Relaxed structures from a DFT study of interstitial H near the interface of SiO2 on the polar faces of Al0.25Ga0.75N

They can include metastable forms and reference structures, such as a clean host or a free molecule. Learned potentials proposed many of the starting structures, and made any amorphous part.

A periodic cell (Al20Ga59H7N75O73Si33, charge -1), relaxed in r2SCAN:
267
Lattice="11.4786 0 0 -0.4415 11.4701 0 0.8757 -0.6175 24.9292" pbc="T T T"
N 2.267 8.84 0.403
N 8.461 7.167 0.474
N 4.599 11.041 0.574
N 9.367 4.144 0.661
N 6.209 4.881 0.729
N 3.258 5.696 0.682
N 0.109 6.431 0.653
N 5.389 7.91 0.669
N 1.85 0.401 0.836
N 0.979 3.367 0.789
N 10.724 9.554 0.826
N 7.753 10.308 0.825
N 10.337 1.115 0.913
N 7.196 1.889 0.861
N 4.128 2.658 0.902
Ga 1.867 7.032 1.198
Ga 10.258 7.702 1.222
Ga 4.066 9.279 1.21
Ga 3.718 0.824 1.303
Ga 2.75 3.915 1.325
Ga 11.123 4.688 1.319
Ga 8 5.397 1.25
Ga 7.186 8.498 1.306
Al 1.021 10.055 1.271
Ga 6.764 0.071 1.353
Al 0.558 1.636 1.442
Ga 8.983 2.381 1.402
Al 4.981 6.154 1.369
Al 9.452 10.839 1.432
Ga 5.884 3.161 1.502
N 1.902 7.039 3.147
N 2.764 3.919 3.237
N 8.003 5.448 3.229
N 10.238 7.718 3.194
N 7.127 8.471 3.244
N 4.084 9.209 3.208
N 1.074 9.981 3.183
N 6.749 0.081 3.299
N 3.706 0.833 3.27
N 0.593 1.623 3.299
N 8.947 2.398 3.341
N 11.142 4.682 3.261
N 4.938 6.194 3.278
N 9.414 10.783 3.299
N 5.885 3.206 3.408
Al 3.123 5.7 3.734
Al 2.355 8.745 3.85
Ga 1.926 0.321 3.869
Ga 10.296 1.113 3.926
Ga 4.093 2.646 3.918
Ga 1.005 3.42 3.928
Ga 9.364 4.206 3.922
Al 6.288 4.98 3.949
Ga 0.128 6.477 3.867
Ga 8.485 7.218 3.896
Al 5.396 7.964 3.89
Ga 10.756 9.494 3.857
Ga 7.633 10.261 3.921
Ga 4.551 11 3.923
Ga 7.182 1.872 3.977
N 2.647 5.594 5.5
N 1.931 0.331 5.815
N 6.41 4.969 5.826
N 0.062 6.476 5.843
N 5.467 8.071 5.777
N 2.391 8.714 5.782
N 10.765 9.522 5.807
N 10.291 1.102 5.857
N 7.169 1.842 5.911
N 4.101 2.659 5.862
N 0.926 3.372 5.858
N 9.451 4.196 5.863
N 8.498 7.26 5.851
N 7.628 10.333 5.874
N 4.583 10.997 5.89
H 3.584 5.874 5.992
Ga 2.703 3.901 6.429
Al 11.175 4.686 6.437
Al 1.804 6.989 6.387
Ga 1.058 10.022 6.44
Ga 9.425 10.787 6.45
Al 6.755 0.09 6.485
Ga 3.697 0.844 6.468
Ga 0.585 1.59 6.468
Ga 8.966 2.397 6.457
Ga 5.888 3.229 6.497
Ga 8.121 5.46 6.53
Ga 10.253 7.765 6.468
Ga 7.18 8.536 6.508
Al 4.15 9.215 6.455
Ga 5.134 6.265 6.725
N 11.213 4.666 8.329
N 1.941 6.964 8.294
N 6.777 0.114 8.387
N 3.689 0.898 8.431
N 0.665 1.578 8.417
N 8.995 2.389 8.383
N 2.832 3.924 8.367
N 10.288 7.78 8.42
N 4.211 9.227 8.382
N 1.09 10.095 8.412
N 9.464 10.781 8.392
N 5.894 3.248 8.463
N 8.095 5.443 8.494
N 7.176 8.516 8.484
N 5.242 6.298 8.767
Al 4.143 2.694 8.939
Ga 3.384 5.715 8.926
Ga 0.135 6.463 8.933
Ga 2.409 8.755 8.902
Al 1.973 0.373 9.034
Ga 10.33 1.113 8.979
Ga 7.223 1.915 9.029
Ga 1.064 3.399 9.032
Ga 9.459 4.165 9.031
Ga 7.688 10.303 9.014
Ga 4.575 11.047 9.022
Ga 8.531 7.248 9.128
Ga 10.8 9.54 9.068
Al 6.408 4.943 9.228
Al 5.49 8.061 9.244
N 4.122 2.731 10.783
N 2.394 8.691 10.849
N 10.33 1.127 10.889
N 9.474 4.105 10.95
N 0.185 6.489 10.863
N 7.723 10.296 10.94
N 2.006 0.388 10.991
N 7.287 1.909 10.986
N 1.029 3.312 10.983
N 3.247 5.723 10.981
N 4.553 11.033 11.022
Al 1.92 6.945 11.138
N 8.565 7.245 11.077
N 10.852 9.58 11.075
N 6.375 4.903 11.179
N 5.38 8.125 11.227
Ga 6.816 0.113 11.532
Ga 3.814 1.003 11.477
Ga 11.241 4.677 11.528
Ga 9.464 10.837 11.524
Al 0.58 1.549 11.563
Al 9.048 2.372 11.568
Ga 5.855 3.072 11.613
Ga 2.789 3.915 11.636
Ga 1.201 10.045 11.554
Ga 8.205 5.406 11.7
Ga 10.37 7.74 11.744
Ga 7.258 8.548 11.731
Al 3.965 9.35 11.683
Ga 5.007 6.222 11.78
O 5.112 1.979 13.054
O 2.698 9.747 13.118
O 11.746 0.984 13.192
H 2.835 3.807 13.159
O 6.971 -0.074 13.306
O 9.333 2.146 13.267
O 11.438 5.137 13.275
H 10.597 7.857 13.256
O 8.745 5.269 13.414
O 7.598 8.92 13.495
O 4.993 6.059 13.625
O 9.123 11.055 13.775
Si 10.327 1.097 13.97
Si 7.546 10.42 14.06
Si 10.14 5.249 14.207
Si 5.243 2.284 14.654
O 3.293 7.716 14.674
Si 3.024 9.297 14.69
O 6.417 3.429 14.783
O 4.408 10.077 14.922
Si 4.163 6.371 14.964
O 3.769 2.725 15.158
O 10.148 6.564 15.198
O 10.201 4.02 15.253
O 3.02 5.242 15.256
O 10.657 1.469 15.511
O 5.656 1.038 15.589
O 6.95 10.483 15.58
O 1.191 3.235 15.701
Si 2.723 3.757 15.825
O 1.895 9.576 15.82
O 7.79 5.595 15.91
Si 5.406 10.932 15.861
Si 11.104 2.958 16.029
Si 7.158 4.081 16.077
O 5.077 6.585 16.334
Si 8.986 6.675 16.297
O 8.655 8.27 16.53
O 10.924 9.68 16.648
O 8.171 3.012 16.751
O 5.962 4.276 17.162
Si 0.973 9.413 17.158
O 3.013 3.791 17.396
Si 9.48 9.405 17.358
O 4.919 10.574 17.354
O 10.659 3.062 17.599
O 8.614 10.752 17.646
Si 5.614 5.775 17.666
O 9.498 6.191 17.759
O 1.07 7.95 17.902
Si 9.1 2.972 18.09
O 1.441 10.552 18.235
O 6.942 6.294 18.496
Si 3.15 4.63 18.746
O 4.41 5.654 18.73
Si 5.382 -0.436 18.902
O 8.909 1.596 18.896
Si 8.451 5.791 18.93
O 9.891 8.921 18.854
Si 8.481 0.05 18.978
O 1.843 5.561 18.952
O 4.481 0.909 19.084
O 8.604 4.177 19.073
O 6.904 -0.031 19.185
Si 1.385 7.081 19.264
Si 1.688 -0.35 19.756
O 3.398 3.456 19.817
O 4.455 9.748 19.784
O 2.097 1.203 19.944
O 2.604 7.84 19.999
Si 3.585 1.871 20.058
Si 9.967 9.848 20.194
O 11.192 10.893 20.177
O 8.913 6.513 20.294
O 11.584 6.882 20.263
O 8.659 10.777 20.282
Si 3.273 9.13 20.712
O 2.154 10.297 20.804
Si 10.203 7.128 21.064
O 10.082 8.723 21.326
O 4.348 1.886 21.474
O 5.777 -0.279 22.067
O 3.635 8.672 22.231
Si 5.235 1.137 22.573
O 10.106 6.455 22.566
O 6.139 8.622 23.142
O 5.326 4.164 23.201
O 11.454 4.248 23.244
O 1.541 7.301 23.195
O 6.43 1.916 23.349
O 8.752 4.083 23.348
O 2.729 4.703 23.296
O 10.169 1.897 23.357
O 7.386 6.245 23.377
O 8.181 -0.573 23.547
O 1.517 0.869 23.465
O 4.668 6.591 23.502
O 8.721 8.323 23.538
Si 2.668 8.382 23.526
Ga 5.996 10.357 23.523
Ga 1.154 5.559 23.64
O 1.957 9.859 23.627
O 10.312 10.34 23.592
O 4.099 0.634 23.692
Ga 6.993 3.704 23.718
Si 8.94 6.739 23.669
Si 10.179 3.443 23.774
Si 4.181 5.062 23.813
Si 6.131 7.221 23.823
Ga 11.253 0.581 23.869
Si 2.685 -0.066 24.006
Si 8.841 9.848 23.986
H 1.844 2.722 24.693
H 11.544 9.033 24.735
H 8.033 1.244 24.765
H 5.148 2.055 24.823

A periodic cell (Al20Ga59H7N75O73Si33, charge +1), relaxed in r2SCAN:
267
Lattice="11.4786 0 0 -0.4415 11.4701 0 0.8757 -0.6175 24.9292" pbc="T T T"
N 2.282 8.837 0.431
N 8.473 7.168 0.486
N 4.608 11.052 0.579
N 9.38 4.149 0.68
N 6.221 4.888 0.747
N 3.27 5.709 0.714
N 0.129 6.439 0.681
N 5.402 7.922 0.681
N 1.001 3.38 0.816
N 10.738 9.556 0.836
N 7.766 10.314 0.841
N 1.863 0.409 0.853
N 10.351 1.123 0.919
N 7.205 1.899 0.867
N 4.128 2.68 0.932
Ga 8.012 5.401 1.243
Ga 1.885 7.037 1.219
Ga 10.27 7.707 1.215
Ga 4.078 9.292 1.201
Ga 6.775 0.077 1.337
Ga 3.728 0.835 1.291
Ga 11.134 4.693 1.315
Ga 7.201 8.507 1.296
Al 1.035 10.062 1.264
Al 0.572 1.643 1.438
Ga 8.996 2.383 1.393
Ga 2.76 3.941 1.362
Al 4.999 6.167 1.359
Al 9.469 10.846 1.423
Ga 5.895 3.167 1.5
N 8.015 5.453 3.246
N 1.93 7.03 3.21
N 10.256 7.724 3.204
N 4.099 9.222 3.221
N 1.091 9.984 3.189
N 6.763 0.092 3.297
N 3.716 0.85 3.275
N 0.608 1.632 3.305
N 8.959 2.403 3.344
N 2.774 3.964 3.3
N 11.154 4.689 3.269
N 4.964 6.213 3.281
N 7.141 8.481 3.258
N 9.434 10.79 3.301
N 5.894 3.216 3.421
Al 3.176 5.731 3.754
Ga 10.775 9.503 3.85
Ga 1.938 0.326 3.863
Ga 10.31 1.119 3.916
Ga 4.103 2.65 3.921
Ga 1.005 3.42 3.917
Ga 9.378 4.207 3.905
Al 6.299 4.988 3.909
Ga 0.138 6.483 3.851
Ga 8.504 7.227 3.884
Al 5.408 7.983 3.854
Al 2.371 8.764 3.861
Ga 7.652 10.279 3.896
Ga 4.564 11.021 3.908
Ga 7.197 1.876 3.962
H 4.082 5.559 5.71
N 3.069 5.661 5.686
N 1.94 0.339 5.816
N 6.326 5.002 5.833
N 0.195 6.449 5.836
N 5.446 8.058 5.794
N 2.42 8.736 5.799
N 10.784 9.515 5.805
N 10.31 1.112 5.855
N 7.182 1.859 5.904
N 4.109 2.658 5.873
N 0.958 3.415 5.857
N 9.45 4.21 5.86
N 8.533 7.256 5.851
N 7.635 10.344 5.864
N 4.603 11.013 5.884
Al 11.187 4.695 6.446
Al 1.916 7.009 6.412
Ga 9.448 10.79 6.447
Al 6.765 0.105 6.486
Ga 3.7 0.839 6.475
Ga 0.601 1.602 6.47
Ga 8.981 2.395 6.457
Ga 5.889 3.191 6.504
Ga 2.714 3.868 6.463
Ga 8.147 5.46 6.523
Ga 10.323 7.751 6.46
Ga 7.245 8.577 6.504
Al 4.143 9.273 6.467
Ga 1.064 10.034 6.455
Ga 5.44 6.425 6.734
N 11.2 4.675 8.332
N 1.96 6.966 8.301
N 6.773 0.116 8.384
N 3.684 0.897 8.431
N 0.663 1.58 8.414
N 8.989 2.391 8.377
N 2.823 3.927 8.384
N 10.3 7.777 8.408
N 4.197 9.238 8.381
N 1.087 10.097 8.422
N 9.456 10.772 8.384
N 5.877 3.242 8.454
N 8.051 5.452 8.474
N 7.151 8.492 8.47
N 5.111 6.273 8.585
Ga 0.142 6.468 8.947
Ga 2.396 8.764 8.937
Ga 10.323 1.107 8.984
Ga 7.223 1.914 9.037
Al 4.129 2.682 8.954
Ga 1.037 3.392 9.048
Ga 9.44 4.167 9.029
Ga 3.279 5.691 9.035
Ga 7.681 10.302 9.02
Ga 4.572 11.06 9.042
Al 1.972 0.374 9.057
Ga 8.541 7.251 9.12
Ga 10.797 9.546 9.089
Al 6.363 4.933 9.197
Al 5.447 8.063 9.227
N 4.103 2.739 10.787
N 10.316 1.126 10.884
N 9.453 4.111 10.936
N 0.179 6.496 10.868
N 2.38 8.691 10.87
N 7.714 10.299 10.932
N 2.01 0.399 11.005
N 7.27 1.924 10.984
N 1.01 3.316 10.988
N 3.226 5.732 11.011
N 4.547 11.036 11.026
N 6.34 4.933 11.129
N 8.556 7.252 11.056
N 10.847 9.589 11.086
Al 1.895 6.96 11.224
N 5.363 8.1 11.183
Ga 6.811 0.12 11.535
Ga 3.821 1.015 11.535
Ga 11.217 4.68 11.535
Al 0.566 1.545 11.572
Al 9.039 2.376 11.569
Ga 5.834 3.082 11.608
Ga 1.197 10.064 11.602
Ga 9.453 10.842 11.568
Ga 2.766 3.9 11.662
Ga 8.188 5.416 11.684
Ga 7.247 8.552 11.715
Al 3.954 9.357 11.69
Ga 4.993 6.222 11.823
Ga 10.356 7.75 11.754
O 5.072 1.968 13.038
O 2.673 9.782 13.115
O 11.729 0.951 13.185
H 2.816 3.812 13.18
O 6.958 -0.065 13.302
O 9.329 2.138 13.258
O 11.417 5.158 13.267
H 10.567 7.859 13.267
O 8.724 5.264 13.388
O 7.555 8.917 13.477
O 4.994 6.028 13.638
O 9.103 11.043 13.741
Si 10.315 1.088 13.974
Si 7.517 10.414 14.061
Si 10.113 5.246 14.204
O 3.273 7.705 14.575
Si 5.211 2.277 14.653
Si 3.009 9.289 14.688
O 6.396 3.413 14.755
O 4.408 10.043 14.905
Si 4.135 6.369 14.964
O 3.739 2.733 15.14
O 10.174 4.001 15.222
O 2.99 5.244 15.246
O 10.12 6.559 15.186
O 10.64 1.459 15.508
O 5.613 1.019 15.568
O 6.929 10.483 15.576
O 1.164 3.237 15.688
Si 2.694 3.758 15.829
O 1.9 9.547 15.831
O 7.764 5.6 15.879
Si 5.378 10.918 15.863
Si 11.079 2.956 16.026
Si 7.128 4.087 16.054
O 5.033 6.614 16.329
Si 8.958 6.676 16.29
O 8.645 8.274 16.517
O 10.927 9.664 16.645
O 8.136 3.021 16.736
O 5.915 4.293 17.115
Si 0.97 9.397 17.172
O 4.878 10.567 17.348
O 2.985 3.788 17.395
Si 9.479 9.4 17.353
O 10.624 3.071 17.586
O 8.62 10.752 17.631
Si 5.582 5.785 17.654
O 9.468 6.184 17.747
O 1.07 7.934 17.91
Si 9.064 2.975 18.079
O 1.437 10.537 18.247
O 6.915 6.294 18.477
O 4.384 5.653 18.72
Si 3.131 4.621 18.75
Si 5.368 -0.45 18.902
O 8.878 1.596 18.876
Si 8.421 5.788 18.922
O 9.884 8.915 18.851
Si 8.472 0.045 18.96
O 1.823 5.545 18.973
O 4.481 0.898 19.108
O 8.566 4.175 19.066
O 6.897 -0.061 19.159
Si 1.374 7.069 19.276
Si 1.683 -0.361 19.768
O 3.397 3.447 19.816
O 4.449 9.733 19.787
O 2.092 1.192 19.96
O 2.592 7.824 20.021
Si 3.578 1.864 20.069
Si 9.952 9.845 20.19
O 11.19 10.875 20.195
O 8.889 6.505 20.289
O 11.567 6.887 20.27
O 8.653 10.786 20.27
Si 3.266 9.119 20.713
O 2.152 10.288 20.822
Si 10.178 7.128 21.052
O 10.039 8.72 21.329
O 4.331 1.894 21.497
O 5.786 -0.26 22.066
O 3.641 8.671 22.24
Si 5.239 1.151 22.579
O 10.099 6.453 22.563
O 5.332 4.17 23.232
O 1.543 7.308 23.226
O 6.142 8.63 23.153
O 11.468 4.254 23.274
O 2.734 4.698 23.335
O 6.434 1.924 23.37
O 10.169 1.901 23.383
O 8.764 4.102 23.38
O 7.384 6.242 23.391
O 1.533 0.877 23.488
O 4.668 6.6 23.529
Si 2.682 8.381 23.531
Ga 6.008 10.368 23.506
O 8.193 -0.566 23.572
Ga 1.164 5.568 23.647
O 8.717 8.318 23.569
O 10.328 10.335 23.619
O 4.122 0.634 23.721
Ga 7.005 3.707 23.713
Si 8.943 6.731 23.667
O 1.974 9.856 23.666
Si 10.19 3.448 23.786
Si 4.187 5.068 23.832
Si 6.138 7.227 23.826
Ga 11.265 0.582 23.86
Si 2.702 -0.062 24.017
Si 8.852 9.846 23.993
H 1.885 2.742 24.719
H 11.559 9.033 24.744
H 8.039 1.258 24.77
H 5.13 2.093 24.85

A periodic cell (Al20Ga59H7N75O73Si33, charge +1), relaxed in r2SCAN:
267
Lattice="11.4786 0 0 -0.4415 11.4701 0 0.8757 -0.6175 24.9292" pbc="T T T"
N 2.277 8.828 0.428
N 8.481 7.162 0.485
N 4.616 11.059 0.568
N 9.389 4.146 0.683
N 6.232 4.874 0.732
N 3.271 5.7 0.7
N 0.144 6.435 0.696
N 5.404 7.917 0.679
N 1.017 3.383 0.838
N 10.74 9.552 0.843
N 7.774 10.31 0.841
N 1.869 0.404 0.857
N 10.362 1.121 0.928
N 7.216 1.89 0.864
N 4.122 2.687 0.941
Ga 8.017 5.394 1.242
Ga 1.906 7.021 1.245
Ga 10.28 7.701 1.22
Ga 4.068 9.301 1.163
Ga 6.782 0.072 1.335
Ga 3.733 0.839 1.288
Ga 11.141 4.689 1.327
Al 4.999 6.142 1.334
Ga 7.208 8.502 1.281
Al 1.038 10.058 1.268
Al 0.583 1.645 1.446
Ga 9.004 2.382 1.398
Ga 2.77 3.959 1.408
Al 9.475 10.845 1.43
Ga 5.899 3.155 1.488
N 8.024 5.452 3.246
N 4.981 6.191 3.236
N 1.962 7.008 3.245
N 10.261 7.72 3.212
N 4.07 9.241 3.175
N 1.089 9.981 3.193
N 6.772 0.081 3.298
N 3.722 0.85 3.273
N 0.621 1.637 3.313
N 8.968 2.405 3.348
N 2.795 3.983 3.347
N 11.161 4.685 3.28
N 7.125 8.475 3.257
N 9.434 10.788 3.311
N 5.904 3.199 3.406
Al 5.347 7.976 3.708
Ga 1.946 0.325 3.866
Ga 10.321 1.125 3.917
Ga 4.114 2.647 3.933
Ga 1.021 3.428 3.936
Ga 9.384 4.21 3.92
Al 6.307 4.969 3.903
Al 3.241 5.73 3.886
Ga 0.156 6.476 3.857
Ga 8.504 7.226 3.874
Al 2.366 8.758 3.863
Ga 10.778 9.501 3.855
Ga 7.653 10.266 3.898
Ga 4.568 11.022 3.897
Ga 7.207 1.87 3.959
H 6.313 7.719 5.581
N 5.318 7.935 5.676
N 1.951 0.337 5.817
N 6.323 4.983 5.811
N 3.21 5.729 5.797
N 0.195 6.449 5.841
N 2.436 8.731 5.8
N 10.793 9.516 5.814
N 10.335 1.137 5.857
N 7.201 1.843 5.901
N 4.12 2.645 5.879
N 0.99 3.442 5.872
N 9.438 4.231 5.874
N 8.527 7.266 5.859
N 7.659 10.345 5.878
N 4.623 11 5.874
Al 1.935 6.978 6.416
Al 6.775 0.104 6.495
Ga 3.711 0.837 6.476
Ga 0.635 1.626 6.474
Ga 8.988 2.41 6.459
Ga 5.903 3.181 6.485
Ga 2.77 3.937 6.455
Al 11.187 4.697 6.456
Ga 8.077 5.464 6.534
Ga 4.951 6.154 6.528
Ga 10.359 7.74 6.465
Al 4.155 9.273 6.453
Ga 1.083 10.032 6.458
Ga 9.494 10.828 6.455
Ga 7.525 8.657 6.7
N 11.197 4.674 8.341
N 1.946 6.963 8.315
N 6.78 0.112 8.391
N 3.693 0.883 8.431
N 0.669 1.577 8.418
N 8.992 2.388 8.379
N 5.879 3.233 8.44
N 2.823 3.919 8.391
N 10.294 7.776 8.415
N 4.209 9.227 8.355
N 1.091 10.094 8.424
N 9.46 10.772 8.392
N 8.047 5.454 8.483
N 5.069 6.248 8.498
N 7.176 8.502 8.535
Al 4.131 2.676 8.947
Ga 2.401 8.756 8.927
Ga 10.332 1.113 8.99
Ga 7.222 1.922 9.038
Ga 1.044 3.392 9.047
Ga 9.435 4.166 9.03
Ga 3.274 5.683 9.05
Ga 0.143 6.465 8.957
Ga 4.578 11.047 9.043
Al 1.979 0.371 9.061
Al 6.332 4.95 9.149
Ga 10.804 9.545 9.101
Ga 7.689 10.339 9.074
Ga 8.562 7.219 9.164
Al 5.434 8.008 9.168
N 4.103 2.732 10.78
N 10.318 1.123 10.889
N 9.449 4.107 10.938
N 0.174 6.495 10.878
N 2.385 8.688 10.86
N 2.014 0.396 11.008
N 7.27 1.923 10.986
N 1.007 3.312 10.99
N 3.217 5.725 11.026
N 7.72 10.305 10.967
N 4.553 11.027 11.026
N 6.33 4.936 11.102
N 8.562 7.245 11.085
N 5.364 8.082 11.148
N 10.852 9.585 11.096
Al 1.893 6.96 11.221
Ga 3.825 1.011 11.536
Ga 11.213 4.675 11.535
Ga 6.807 0.127 11.555
Al 0.569 1.541 11.576
Al 9.039 2.373 11.573
Ga 5.831 3.087 11.593
Ga 1.208 10.06 11.607
Ga 9.465 10.842 11.593
Ga 2.764 3.891 11.663
Ga 8.174 5.402 11.686
Ga 7.236 8.544 11.715
Al 3.962 9.341 11.672
Ga 4.989 6.215 11.813
Ga 10.362 7.747 11.776
O 5.069 1.96 13.032
O 2.671 9.77 13.108
O 11.724 0.934 13.185
H 2.816 3.783 13.18
O 6.957 -0.055 13.32
O 9.329 2.126 13.261
O 11.4 5.147 13.269
H 10.578 7.869 13.287
O 8.704 5.235 13.393
O 7.53 8.913 13.48
O 5 6.026 13.632
O 9.101 11.03 13.751
Si 10.313 1.078 13.98
Si 7.508 10.408 14.069
Si 10.095 5.23 14.204
Si 5.205 2.267 14.649
O 3.272 7.695 14.568
Si 3.007 9.278 14.681
O 6.387 3.404 14.756
O 4.405 10.034 14.898
Si 4.137 6.361 14.957
O 3.731 2.721 15.136
O 10.165 3.991 15.229
O 2.993 5.234 15.236
O 10.102 6.549 15.178
O 10.642 1.451 15.512
O 5.603 1.01 15.568
O 6.921 10.474 15.585
O 1.158 3.235 15.689
Si 2.691 3.751 15.824
O 1.899 9.537 15.826
O 7.752 5.592 15.882
Si 5.369 10.91 15.864
Si 11.075 2.95 16.03
Si 7.119 4.078 16.055
O 5.03 6.606 16.325
Si 8.947 6.669 16.289
O 8.64 8.268 16.516
O 10.927 9.652 16.642
O 8.129 3.014 16.737
O 5.907 4.285 17.117
Si 0.971 9.386 17.168
O 4.859 10.556 17.346
O 2.983 3.784 17.389
Si 9.48 9.391 17.35
O 10.617 3.062 17.59
O 8.628 10.748 17.626
Si 5.577 5.779 17.652
O 9.461 6.177 17.745
O 1.072 7.924 17.906
Si 9.056 2.969 18.08
O 1.438 10.527 18.244
O 6.909 6.288 18.476
Si 3.129 4.613 18.747
O 4.378 5.65 18.718
O 9.883 8.907 18.849
Si 5.364 -0.464 18.9
O 8.865 1.589 18.877
Si 8.415 5.782 18.921
Si 8.471 0.035 18.954
O 1.818 5.533 18.974
O 6.896 -0.087 19.147
O 4.485 0.889 19.112
O 8.56 4.169 19.067
Si 1.372 7.058 19.273
Si 1.682 -0.371 19.765
O 3.399 3.437 19.81
O 4.445 9.721 19.788
O 2.094 1.182 19.957
O 2.589 7.812 20.021
Si 3.579 1.855 20.07
Si 9.951 9.838 20.186
O 11.188 10.868 20.19
O 8.885 6.501 20.287
O 11.563 6.881 20.263
O 8.652 10.779 20.267
Si 3.261 9.107 20.714
O 2.147 10.276 20.821
Si 10.176 7.123 21.048
O 10.036 8.715 21.328
O 4.327 1.889 21.5
O 5.789 -0.262 22.059
O 3.634 8.661 22.242
Si 5.241 1.147 22.578
O 10.1 6.447 22.557
O 5.338 4.161 23.227
O 1.53 7.307 23.23
O 6.142 8.629 23.156
O 11.475 4.255 23.283
O 2.737 4.697 23.318
O 6.441 1.915 23.366
O 10.178 1.897 23.388
O 8.774 4.098 23.375
O 7.391 6.239 23.388
O 1.541 0.881 23.497
O 4.676 6.591 23.523
Si 2.673 8.377 23.532
Ga 6.02 10.371 23.497
O 8.207 -0.572 23.564
O 8.724 8.312 23.573
O 10.341 10.331 23.623
O 4.129 0.628 23.725
Ga 7.013 3.695 23.705
Ga 1.174 5.564 23.658
Si 8.95 6.724 23.665
O 1.973 9.856 23.668
Si 10.198 3.446 23.789
Si 4.189 5.059 23.822
Si 6.142 7.222 23.821
Ga 11.275 0.58 23.868
Si 2.707 -0.064 24.021
Si 8.864 9.842 23.991
H 1.918 2.753 24.741
H 8.057 1.246 24.767
H 11.559 9.031 24.751
H 5.096 2.113 24.856
